DFT results

a-Si₃N₄ surface bearing 4.3 NH₂ groups and 4.3 NH groups per nm², (cyclopentadienyl)tris(dimethylamido)hafnium adsorbed on a full inhibitor layer of butyltrihydroxysilane (bound by Si(nBu)(OH)3 + NH2* → SiC4H11O3* + NH3; 3.4 per nm²), at a gas pressure of 10 Pa, in a 1.16 nm² simulation cell | transition-state theory on r2SCAN+rVV10 (remark: not checked against measurements; one patch of a glass that a learned potential made; the slab has a lower form; with estimated vibrations) | log10(equilibrium coverage) of the molecularly adsorbed species at 250 °C, as a fraction of sites and with reactions neglected: -9.1
clean copper (111) surface, bis(ethylcyclopentadienyl)ruthenium adsorbed on a full inhibitor layer of hexanethiol (bound by HexSH → C6H13S* + ½ H2; 6.1 per nm²), at a gas pressure of 10 Pa, in a 1.48 nm² simulation cell | transition-state theory on rev-vdW-DF2//r2SCAN+rVV10 (remark: not checked against measurements; with estimated vibrations) | log10(equilibrium coverage) of the molecularly adsorbed species at 250 °C, as a fraction of sites and with reactions neglected: -11.6
methylated amorphous SiO₂ as a model for SiOCH, with 2.8 Si–CH₃ nm⁻² and 1.4 OH nm⁻², AlCl3 adsorbed, at a gas pressure of 10 Pa, in a 1.45 nm² simulation cell | transition-state theory on rev-vdW-DF2//r2SCAN+rVV10 (remark: not checked against measurements; one patch of a glass that a learned potential made; the slab may have a lower form) | log10(equilibrium coverage) of the molecularly adsorbed species at 250 °C, as a fraction of sites and with reactions neglected: -1.9
clean tungsten (110) surface, (cyclopentadienyl)tris(dimethylamido)hafnium adsorbed on a full inhibitor layer of pyrrole (bound by pyrrole → C4H4N* + ½ H2; 4.7 per nm²), less one molecule per cell,, at a gas pressure of 10 Pa, in a 1.48 nm² simulation cell | transition-state theory on rev-vdW-DF2//r2SCAN+rVV10 (remark: not checked against measurements; with estimated vibrations) | log10(equilibrium coverage) of the molecularly adsorbed species at 250 °C, as a fraction of sites and with reactions neglected: -6.8
amorphous Ta₂O₅ film surface with an areal OH density of 4.7/nm², tetrakis(dimethylamido)hafnium adsorbed on a full inhibitor layer of (dimethylamino)trimethylsilane (bound by SiMe3(NMe2) + H* → SiC3H9* + C2H7N; 3.9 per nm²), at a gas pressure of 10 Pa, in a 1.27 nm² simulation cell | transition-state theory on ωB97M-V//r2SCAN+rVV10 (remark: not checked against measurements; one patch of a glass that a learned potential made; the slab has a lower form; with estimated vibrations) | log10(equilibrium coverage) of the molecularly adsorbed species at 250 °C, as a fraction of sites and with reactions neglected: -8.3
amorphous HfO2 with 6.7 OH per nm², (ethylcyclopentadienyl)(pyrrolyl)ruthenium adsorbed, 1.19 nm² cell, gas at 10 Pa | transition-state theory on optB88-vdW//r2SCAN+rVV10 (remark: not checked against measurements; one patch of a glass that a learned potential made) | log10(equilibrium coverage) of the molecularly adsorbed species at 250 °C, as a fraction of sites and with reactions neglected: 0.0
bare TiN(100) slab, HfCl4 adsorbed on a full inhibitor layer of aniline (bound by aniline → C6H6N* + ½ H2; 4.5 per nm²), less one molecule per cell,, at a gas pressure of 10 Pa, in a 1.78 nm² simulation cell | transition-state theory on rev-vdW-DF2//r2SCAN+rVV10 (remark: not checked against measurements; with estimated vibrations) | log10(equilibrium coverage) of the molecularly adsorbed species at 250 °C, as a fraction of sites and with reactions neglected: -8.8
amorphous Al₂O₃ film surface with an areal OH density of 7.2/nm², MoO2Br2 adsorbed on a full inhibitor layer of aniline (bound by aniline + OH* → C6H6N* + H2O; 4.5 per nm²), less one molecule per cell,, at a gas pressure of 10 Pa, in a 1.11 nm² simulation cell | transition-state theory on optB88-vdW//r2SCAN+rVV10 (remark: not checked against measurements; one patch of a glass that a learned potential made; the slab has a lower form; with estimated vibrations) | log10(equilibrium coverage) of the molecularly adsorbed species at 400 °C, as a fraction of sites and with reactions neglected: -8.3